First-principles data

According to the study of a defect (r2SCAN, against HSE06's band edges, with one trapped carrier's self-interaction removed), Ga on the Ge site (Ga_Ge) in GeO2 (I41/amd) has a defect formation energy (DFE) with EF at the center of the band gap, under defect-favoring growth conditions of 1.17 eV.
According to HSE, MgCaB4C4 (P4/nbm) has a calculated E_gap of 1.30 eV.